Calculated properties

[HSE06 hybrid DFT] aluminium antimonide, Mn incorporated on the Al sublattice (MnAl): minimum Mn–Sb interatomic distance in charge state 0 = 2.69 Å, displacement of Mn from the lattice site in charge state 0 = 0.04 Å, minimum Mn–Sb interatomic distance in charge state -1 = 2.70 Å, displacement of Mn from the lattice site in charge state -1 = 0.05 Å